Formula	Space group	Functional	Lowest zone-centre optic mode frequency (negative when imaginary) [cm⁻¹]
SnB2O3H2	P31m	rVV10	130.5